DFT results

Q: What does HSE06-D3(BJ)//r2SCAN+rVV10 give for the reaction 2 As (top layer) → As2(g) + a dimer vacancy (desorption of a group V dimer) at the two atoms of one dimer (bare As and bare As) on InAs(001)-β2(2×4), clean (for a top dimer in a 2.96 nm² periodic cell) (remark: not checked against measurements; for the first to leave a perfect terrace)?
A: The reaction energy to the separated products is 3.29 eV.

Q: What does r2SCAN+rVV10 give for the reaction O-H* + MoO2Cl2 → O-MoO2Cl* + HCl at a full inhibitor layer of 1,3-dimethylimidazol-2-ylidene (bound by IMe + H* → C5H9N2*; 0.7 per nm²) on OH-terminated amorphous SiO2 (4.1 OH nm⁻²) (surface cell area 1.45 nm²) (remark: not checked against measurements; includes a rearrangement of the surface; one patch of a glass that a learned potential made; the slab has a lower form)?
A: The ΔE_rxn (separated reactants → separated products) is -0.06 eV.

Task: estimate the rev-vdW-DF2//r2SCAN+rVV10 result for the reaction Mo(CO)6 → Mo(CO)5* + CO at a full inhibitor layer of trichloro(propyl)silane (bound by Si(nPr)Cl3 + H* → SiC3H7Cl2* + HCl; 2.7 per nm²), less one molecule per cell, on OH-terminated amorphous Al2O3 (7.2 OH nm⁻²) (surface cell area 1.11 nm²) (remark: not checked against measurements; one patch of a glass that a learned potential made; the slab has a lower form).
Answer: reaction energy before product desorption, relative to the separated reactants 0.31 eV

Q: What does r2SCAN+rVV10 give for the reaction [C5H13O2Si]* + Hf(NMe2)4 → NMe2* + [C5H13O2Si]Hf(NMe2)3* (Hf(NMe2)4 = tetrakis(dimethylamido)hafnium) at a full inhibitor layer of trimethoxy(propyl)silane (bound by Si(nPr)(OMe)3 → SiC5H13O2* + CH2O* + ½ H2; 2.0 per nm²) on Mo (110), bare (surface cell area 1.54 nm²) (remark: not checked against measurements; a product has no bond to the surface, and might desorb; other bonds change too)?
A: The reaction energy before product desorption, relative to the separated reactants is 0.03 eV.

Task: estimate the RPBE//r2SCAN+rVV10 result for the reaction RuO4 → RuO3* + O* on bare Cu(111) (0.88 nm² cell) (remark: not checked against measurements).
Answer: energy change from isolated reactants to adsorbed products, surface annealed -0.63 eV

Task: estimate the HSE06-D3(BJ)//r2SCAN+rVV10 result for the reaction [C4H9O3P]H* + MoCl5 → [C4H9O3P]MoCl4* + HCl at a full inhibitor layer of butylphosphonic acid (bound by BuPO3H2 + OH* → PC4H10O3* + H2O; 5.6 per nm²), less one molecule per cell, on Cu native-oxide surrogate, Cu2O(100) with 5.6 bridging OH per square nanometer (surface cell area 1.43 nm²) (remark: not checked against measurements; its electronic state is in doubt; the reference layer relaxed to a lower form).
Answer: ΔE_rxn (separated reactants → separated products) 0.99 eV

Q: What does RPBE//rev-vdW-DF2 give for the reaction Rh(CH2CHCH2)3* → Rh(CH2CHCH2)2* + CH2CHCH2* on Rh(211) (remark: this method puts whole depositions too far uphill)?
A: The reaction energy at infinite separation of the adsorbed species is -1.50 eV.

Task: estimate the RPBE//rev-vdW-DF2 result for the dissociation of adsorbed CH3CHCH2 into adsorbed CH2CHCH2 and H on Ir(111) (remark: not checked against measurements).
Answer: reaction energy at infinite separation of the adsorbed species -0.17 eV

Q: What does optB88-vdW//rev-vdW-DF2 give for the Al(C2H5)F* → AlF* + C2H5* step on the Al-terminated (110) facet of γ-TiAl (remark: this method puts whole depositions too far uphill)?
A: The reaction energy at infinite separation of the adsorbed species is 0.55 eV.

Task: estimate the optB88-vdW//rev-vdW-DF2 result for Ti(NH)Br2* → Ti(HBr)NBr* on N/Ti-terminated TiN(100) (remark: this method puts whole depositions too far uphill).
Answer: reaction energy at infinite separation of the adsorbed species 2.80 eV

Q: What does optB88-vdW//r2SCAN+rVV10 give for the reaction [C4H9O3P]H* + HfCp(NMe2)3 → [C4H9O3P]Hf(C5H5)(NMe2)2* + HNMe2 (HfCp(NMe2)3 = (cyclopentadienyl)tris(dimethylamido)hafnium) at a full inhibitor layer of butylphosphonic acid (bound by BuPO3H2 → PC4H10O3* + ½ H2; 5.7 per nm²), less one molecule per cell, on bare Ru(0001) (1.57 nm² cell) (remark: not checked against measurements; a spectator ligand has slipped on or left its metal; the reference layer relaxed to a lower form; the separated products may be too high)?
A: The ΔE_rxn (separated reactants → separated products) is 1.35 eV.

Q: What does RPBE//rev-vdW-DF2 give for the reaction Ni(cyclo[C(CHCH3)CHCHCHCH])(EtCp)* → Ni(EtCp)* + cyclo[C(CHCH3)CHCHCHCH]* on Ni-terminated δ-Ni2Si(100) (axes b < a < c) (remark: this method puts whole depositions too far uphill)?
A: The reaction energy at infinite separation of the adsorbed species is -0.38 eV.

Q: What does rev-vdW-DF2 give for the elementary step cyclo[CH2CH2CH2CH2CH2]* → cyclo[CH2CH2CH2CH2CH]* + H* on the Al/Rh-terminated RhAl(110) surface (remark: not checked against measurements)?
A: The reaction energy at infinite separation of the adsorbed species is 0.40 eV.

Task: estimate the ωB97M-V//r2SCAN+rVV10 result for the reaction Hf(NO3)4 → Hf(NO3)3* + NO3* (with one of the surface's OH pulled off it and onto the Hf) on OH-terminated amorphous Ta2O5 (4.7 OH nm⁻²) (surface cell area 1.27 nm²) (remark: not checked against measurements; one patch of a glass that a learned potential made; the slab has a lower form).
Answer: reaction energy before product desorption, relative to the separated reactants -1.96 eV

Q: What does optB88-vdW//rev-vdW-DF2 give for the reaction SiH2N(C(CH3)(NCH(CH3)2))(CH(CH3)2)* → SiHN(C(CH3)(NCH(CH3)2))(CH(CH3)2)* + H* on Ni/Si-terminated NiSi(010) (axes b < a < c) (remark: not checked against measurements)?
A: The reaction energy at infinite separation of the adsorbed species is -0.07 eV.

Q: What does rev-vdW-DF2 give for the reaction SiH3SiH2SiH2* → SiH2SiH2* + SiH3* on Si-terminated TiSi(210) (axes b < c < a) (remark: not checked against measurements; an adsorbate has partly split)?
A: The reaction energy at infinite separation of the adsorbed species is -0.28 eV.

Q: What does HSE06-D3(BJ)//r2SCAN+rVV10 give for the reaction [C4H11N]* + MoCl5 → [C4H11N]·MoCl5 at a full inhibitor layer of butylamine (bound by BuNH2 → C4H11N*; 1.7 per nm²) on amorphous Si3N4 with 4.3×10¹⁴ cm⁻² NH2 and 4.3×10¹⁴ cm⁻² NH (surface cell area 1.16 nm²) (remark: not checked against measurements; its edge-sharing tetrahedra may be unusually reactive; its electronic state is in doubt; one patch of a glass that a learned potential made; the slab has a lower form)?
A: The reaction energy before product desorption, relative to the separated reactants is -1.79 eV.

Q: What does RPBE//rev-vdW-DF2 give for the formation of MoO(NH2)* and OH* from MoO(NH2)(OH)* on the Mo/N-terminated (001) facet of β-phase Mo2N (remark: this method puts whole depositions too far uphill)?
A: The reaction energy at infinite separation of the adsorbed species is 0.07 eV.

Task: estimate the r2SCAN+rVV10//rev-vdW-DF2 result for the reaction WH2(Cp)* → WH2* + (Cp)* on W(110) (remark: this method puts whole depositions too far uphill).
Answer: reaction energy at infinite separation of the adsorbed species -0.04 eV

Q: What does r2SCAN+rVV10//rev-vdW-DF2 give for the reaction cyclo[CH(SiCl3)CHCHCHCH]* → cyclo[CH(SiCl2)CHCHCHCH]* + Cl* on Ru/Si-terminated CsCl-type RuSi(110) (remark: not checked against measurements)?
A: The reaction energy at infinite separation of the adsorbed species is -0.76 eV.

Task: estimate the RPBE//rev-vdW-DF2 result for Si2H6(a) + I(a) → SiH3SiH2(a) + HI(a) on Mo3Si(110) (Si-terminated) (remark: not checked against measurements; an adsorbate has partly split).
Answer: reaction energy at infinite separation of the adsorbed species 0.58 eV

Task: estimate the ωB97M-V//r2SCAN+rVV10 result for the reaction Ru(tmm)(CO)3 → Ru(tmm)(CO)2* + CO (Ru(tmm)(CO)3 = tricarbonyl(trimethylenemethane)ruthenium) on 2×1-reconstructed Si(100) with both atoms of each dimer terminated by one H apiece (surface cell area 1.18 nm²) (remark: not checked against measurements).
Answer: reaction energy before product desorption, relative to the separated reactants 0.03 eV, ΔE_rxn (separated reactants → separated products) 0.26 eV and byproduct desorption energy, E_des 0.23 eV

Task: estimate the RPBE//rev-vdW-DF2 result for SiH3N(CH3)2* dissociation to N(CH3)2* + SiH3* on NbSi2(10-12)-Si (remark: not checked against measurements).
Answer: reaction energy at infinite separation of the adsorbed species -0.23 eV

Q: What does RPBE//rev-vdW-DF2 give for the reaction RuCp2* → Ru(cyclo[CCHCHCHCH])(Cp)* + H* on Al-terminated RuAl(100) (remark: this method puts whole depositions too far uphill)?
A: The reaction energy at infinite separation of the adsorbed species is -0.80 eV.